{"compound": "InBaAs", "space_group": "P3m1, No. 156", "method": "PET-MAD-S 1.6 (machine-learned potential)", "shear modulus (Hill average) [GPa]": 22.36, "Young's modulus (Hill average) [GPa]": 56.05, "elastic constant C11 [GPa]": 69.33, "elastic constant C12 [GPa]": 19.89, "elastic constant C13 [GPa]": 26.87, "elastic constant C33 [GPa]": 55.32}
{"compound": "NiZrHfS4", "space_group": "Cm, No. 8", "method": "N12", "shear modulus (Hill average) [GPa]": 45.35, "Young's modulus (Hill average) [GPa]": 114.2, "highest zone-centre vibration of the computed cell [cm⁻¹]": 390.2, "energy of mixing from Zr2NiS4 and Hf2NiS4 in the Cm structure [meV/atom]": 2.587, "Poisson's ratio (Hill average)": 0.258, "longitudinal speed of sound in a polycrystal [km/s]": 4.846}
{"compound": "HgCdSeTe", "space_group": "R3m, No. 160", "method": "DFT (PBEsol)", "shear modulus (Hill average) [GPa]": 14.18, "Young's modulus (Hill average) [GPa]": 38.58, "elastic constant C11 [GPa]": 70.30, "elastic constant C12 [GPa]": 36.81, "elastic constant C13 [GPa]": 31.83, "elastic constant C33 [GPa]": 72.52}
{"compound": "La4N2O3", "space_group": "C2/m", "method": "PET-OMat-S+D3(BJ) (machine-learned potential)", "shear modulus (Hill average) [GPa]": 35.18, "Young's modulus (Hill average) [GPa]": 93.14, "Poisson's ratio (Hill average)": 0.324, "longitudinal speed of sound in a polycrystal [km/s]": 4.689, "transverse speed of sound in a polycrystal [km/s]": 2.394, "elastic Debye temperature [K]": 299.3}
{"compound": "Al2ScYN4", "space_group": "C2/m, No. 12", "method": "MACE-MPA-0 (machine-learned potential)", "shear modulus (Hill average) [GPa]": 105.3, "Young's modulus (Hill average) [GPa]": 268.0, "Poisson's ratio (Hill average)": 0.273, "longitudinal speed of sound in a polycrystal [km/s]": 8.465, "transverse speed of sound in a polycrystal [km/s]": 4.733, "elastic Debye temperature [K]": 710.4}
{"compound": "NiCo3Fe6", "space_group": "Amm2, No. 38", "method": "PET-OMat-S (machine-learned potential)", "shear modulus (Hill average) [GPa]": 67.42, "Young's modulus (Hill average) [GPa]": 178.5, "highest zone-centre vibration of the computed cell [cm⁻¹]": 304.0, "Poisson's ratio (Hill average)": 0.324, "longitudinal speed of sound in a polycrystal [km/s]": 5.583, "transverse speed of sound in a polycrystal [km/s]": 2.849}
{"compound": "Cd4MgTe5", "space_group": "R3m", "method": "PET-MAD-S 1.6+D3(BJ) (machine-learned potential)", "shear modulus (Hill average) [GPa]": 11.12, "Young's modulus (Hill average) [GPa]": 30.49, "elastic constant C11 [GPa]": 58.23, "elastic constant C12 [GPa]": 31.24, "elastic constant C13 [GPa]": 28.44, "elastic constant C33 [GPa]": 60.32}
{"compound": "magnesium hexafluorostannate", "space_group": "Fm-3m, No. 225", "method": "PBEsol+D3(BJ)-ATM", "shear modulus (Hill average) [GPa]": 38.42, "Young's modulus (Hill average) [GPa]": 99.15, "elastic constant C11 [GPa]": 195.2, "elastic constant C12 [GPa]": 20.62, "elastic constant C44 [GPa]": 20.54}
{"compound": "ThNa2Br3Cl3", "space_group": "P31m, No. 157", "method": "rVV10", "shear modulus (Hill average) [GPa]": 6.56, "Young's modulus (Hill average) [GPa]": 17.02, "highest zone-centre vibration of the computed cell [cm⁻¹]": 256.8, "energy of mixing from Na2ThBr6 and Na2ThCl6 in the P-31m structure [meV/atom]": 0.663, "Poisson's ratio (Hill average)": 0.297}
{"compound": "Al6NbZr", "space_group": "Cmmm, No. 65", "method": "MACE-MPA-0 (machine-learned potential)", "shear modulus (Hill average) [GPa]": 104.1, "Young's modulus (Hill average) [GPa]": 247.2, "Poisson's ratio (Hill average)": 0.188, "longitudinal speed of sound in a polycrystal [km/s]": 7.821, "transverse speed of sound in a polycrystal [km/s]": 4.850, "elastic Debye temperature [K]": 628.7}
{"compound": "Al2MgSe4", "space_group": "P-42m, No. 111", "method": "DFT (PBEsol)", "shear modulus (Hill average) [GPa]": 19.20, "Young's modulus (Hill average) [GPa]": 49.84, "elastic constant C11 [GPa]": 61.18, "elastic constant C12 [GPa]": 45.70, "elastic constant C13 [GPa]": 27.45}
{"compound": "CaSrBa2", "space_group": "P4mm, No. 99", "method": "PET-MAD-S 1.6 (machine-learned potential)", "shear modulus (Hill average) [GPa]": 4.46, "Young's modulus (Hill average) [GPa]": 11.77, "elastic constant C11 [GPa]": 11.56, "elastic constant C12 [GPa]": 10.99, "elastic constant C13 [GPa]": 9.32, "elastic constant C33 [GPa]": 15.26}
{"compound": "Al3P2As", "space_group": "P3m1, No. 156", "method": "PET-OMAD-S (machine-learned potential)", "shear modulus (Hill average) [GPa]": 40.10, "Young's modulus (Hill average) [GPa]": 102.7, "elastic constant C11 [GPa]": 140.3, "elastic constant C12 [GPa]": 52.10, "elastic constant C13 [GPa]": 42.14, "elastic constant C33 [GPa]": 147.6}
{"compound": "ZrTiCu", "space_group": "P4/nmm", "method": "MACE-MPA-0 (machine-learned potential)", "shear modulus (Hill average) [GPa]": 37.99, "Young's modulus (Hill average) [GPa]": 101.3, "elastic constant C11 [GPa]": 142.1, "elastic constant C12 [GPa]": 65.50, "elastic constant C13 [GPa]": 91.36, "elastic constant C33 [GPa]": 139.0}
{"compound": "TlNb2", "space_group": "I4/mmm, No. 139", "method": "SevenNet-0 (machine-learned potential)", "shear modulus (Hill average) [GPa]": 27.41, "Young's modulus (Hill average) [GPa]": 75.90, "elastic constant C11 [GPa]": 134.5, "elastic constant C12 [GPa]": 117.7, "elastic constant C13 [GPa]": 98.13, "elastic constant C33 [GPa]": 111.8}
{"compound": "Sn2CaS3", "space_group": "I4/mmm, No. 139", "method": "DFT (PBEsol)", "shear modulus (Hill average) [GPa]": 32.45, "Young's modulus (Hill average) [GPa]": 82.63, "elastic constant C11 [GPa]": 107.6, "elastic constant C12 [GPa]": 58.37, "elastic constant C13 [GPa]": 17.95, "elastic constant C33 [GPa]": 142.6}
{"compound": "LaPd2Sn", "space_group": "R-3m", "method": "PET-OMat-S (machine-learned potential)", "shear modulus (Hill average) [GPa]": 28.61, "Young's modulus (Hill average) [GPa]": 76.53, "elastic constant C11 [GPa]": 138.2, "elastic constant C12 [GPa]": 65.75, "elastic constant C13 [GPa]": 51.48, "elastic constant C33 [GPa]": 104.1}
{"compound": "AgLa5", "space_group": "P4/mmm, No. 123", "method": "PET-OMat-S (machine-learned potential)", "shear modulus (Hill average) [GPa]": 15.20, "Young's modulus (Hill average) [GPa]": 38.30, "elastic constant C11 [GPa]": 46.79, "elastic constant C12 [GPa]": 12.83, "elastic constant C13 [GPa]": 21.36, "elastic constant C33 [GPa]": 34.63}
{"compound": "AgCd3Nb5Ta", "space_group": "Amm2, No. 38", "method": "PET-MAD-S 1.6 (machine-learned potential)", "shear modulus (Hill average) [GPa]": 45.78, "Young's modulus (Hill average) [GPa]": 122.0, "highest zone-centre vibration of the computed cell [cm⁻¹]": 218.0, "energy of mixing from Ta6Cd3Ag and Nb6Cd3Ag in the Amm2 structure [meV/atom]": -3.595, "Poisson's ratio (Hill average)": 0.333, "longitudinal speed of sound in a polycrystal [km/s]": 4.347}
{"compound": "HgMgTe2", "space_group": "P3m1, No. 156", "method": "DFT (PBEsol)", "shear modulus (Hill average) [GPa]": 12.02, "Young's modulus (Hill average) [GPa]": 32.69, "elastic constant C11 [GPa]": 57.11, "elastic constant C12 [GPa]": 33.65, "elastic constant C13 [GPa]": 26.04}
{"compound": "CdLi2SiSeSTe2", "space_group": "Cm, No. 8", "method": "DFT (PBEsol)", "shear modulus (Hill average) [GPa]": 13.46, "Young's modulus (Hill average) [GPa]": 35.62, "highest zone-centre vibration of the computed cell [cm⁻¹]": 463.2, "energy of mixing from Li2CdSiSe2Te2 and Li2CdSiS2Te2 in the Fmm2 structure [meV/atom]": -1.754, "Poisson's ratio (Hill average)": 0.323, "longitudinal speed of sound in a polycrystal [km/s]": 3.480}
{"compound": "Hg3MgO4", "space_group": "I4/mmm, No. 139", "method": "MACE-MPA-0 (machine-learned potential)", "shear modulus (Hill average) [GPa]": 23.70, "Young's modulus (Hill average) [GPa]": 66.02, "elastic constant C11 [GPa]": 154.5, "elastic constant C12 [GPa]": 136.6, "elastic constant C13 [GPa]": 89.04, "elastic constant C33 [GPa]": 90.73}
{"compound": "Na2ZrF6", "space_group": "P-31m", "method": "PET-MAD-S 1.6 (machine-learned potential)", "shear modulus (Hill average) [GPa]": 23.86, "Young's modulus (Hill average) [GPa]": 61.40, "elastic constant C11 [GPa]": 68.09, "elastic constant C12 [GPa]": 30.14, "elastic constant C13 [GPa]": 41.06, "elastic constant C33 [GPa]": 75.30}
{"compound": "CuCs2Cl", "space_group": "Cmcm, No. 63", "method": "PET-MAD-S 1.6 (machine-learned potential)", "shear modulus (Hill average) [GPa]": 5.97, "Young's modulus (Hill average) [GPa]": 15.08, "Poisson's ratio (Hill average)": 0.262, "longitudinal speed of sound in a polycrystal [km/s]": 2.278, "transverse speed of sound in a polycrystal [km/s]": 1.293, "elastic Debye temperature [K]": 122.8}
{"compound": "K3RbSeTe", "space_group": "R3m", "method": "MACE-MPA-0 (machine-learned potential)", "shear modulus (Hill average) [GPa]": 7.09, "Young's modulus (Hill average) [GPa]": 17.88, "highest zone-centre vibration of the computed cell [cm⁻¹]": 119.2, "energy of mixing from Rb4SeTe and K4SeTe in the R-3m structure [meV/atom]": 0.351, "Poisson's ratio (Hill average)": 0.261, "longitudinal speed of sound in a polycrystal [km/s]": 2.928}
{"compound": "Ag3Ru3MoW", "space_group": "Amm2, No. 38", "method": "PET-OMAD-S (machine-learned potential)", "shear modulus (Hill average) [GPa]": 85.61, "Young's modulus (Hill average) [GPa]": 224.4, "Poisson's ratio (Hill average)": 0.311, "longitudinal speed of sound in a polycrystal [km/s]": 4.977, "transverse speed of sound in a polycrystal [km/s]": 2.608, "elastic Debye temperature [K]": 352.6}
{"compound": "NbPbO3", "space_group": "Pm-3m, No. 221", "method": "MACE-MPA-0 (machine-learned potential)", "shear modulus (Hill average) [GPa]": 46.56, "Young's modulus (Hill average) [GPa]": 128.3, "elastic constant C11 [GPa]": 269.1, "elastic constant C12 [GPa]": 129.0, "elastic constant C44 [GPa]": 35.23, "Poisson's ratio (Hill average)": 0.378}
{"compound": "Al2GaP2Sb", "space_group": "I-4m2, No. 119", "method": "PET-MAD-S 1.6+D3(BJ) (machine-learned potential)", "shear modulus (Hill average) [GPa]": 38.65, "Young's modulus (Hill average) [GPa]": 97.95, "elastic constant C11 [GPa]": 123.4, "elastic constant C12 [GPa]": 30.79, "elastic constant C13 [GPa]": 53.59, "elastic constant C33 [GPa]": 108.5}
{"compound": "SnCoFe2", "space_group": "F-43m, No. 216", "method": "PET-OMat-S (machine-learned potential)", "shear modulus (Hill average) [GPa]": 66.90, "Young's modulus (Hill average) [GPa]": 173.6, "elastic constant C11 [GPa]": 189.9, "elastic constant C12 [GPa]": 119.0, "elastic constant C44 [GPa]": 102.2, "Poisson's ratio (Hill average)": 0.297}
{"compound": "CuScBaTe3", "space_group": "Cmcm, No. 63", "method": "DFT (PBEsol)", "shear modulus (Hill average) [GPa]": 24.17, "Young's modulus (Hill average) [GPa]": 61.26, "Poisson's ratio (Hill average)": 0.267, "longitudinal speed of sound in a polycrystal [km/s]": 3.502, "transverse speed of sound in a polycrystal [km/s]": 1.973, "elastic Debye temperature [K]": 215.1}
{"compound": "B5N3As2", "space_group": "Imm2, No. 44", "method": "PET-MAD-S 1.6 (machine-learned potential)", "shear modulus (Hill average) [GPa]": 171.1, "Young's modulus (Hill average) [GPa]": 401.7, "Poisson's ratio (Hill average)": 0.173, "longitudinal speed of sound in a polycrystal [km/s]": 9.547, "transverse speed of sound in a polycrystal [km/s]": 6.000, "elastic Debye temperature [K]": 960.3}
{"compound": "MgYPt2Al2", "space_group": "P-3m1", "method": "MACE-MPA-0 (machine-learned potential)", "shear modulus (Hill average) [GPa]": 39.40, "Young's modulus (Hill average) [GPa]": 103.2, "elastic constant C11 [GPa]": 186.3, "elastic constant C12 [GPa]": 90.68, "elastic constant C13 [GPa]": 52.21, "elastic constant C33 [GPa]": 103.2}